Task: estimate the DFT-HSE06 result for BaSrSn [F-43m].
Answer: E_form -0.66 eV atom⁻¹